First-principles data

1. tetragonal Ga2Se5 (I4/m), wavelength: 248: HSE real part of the complex refractive index at 248 nm from HSE06 bands 2.08, birefringence at 248 nm from the HSE06 band structure 2.015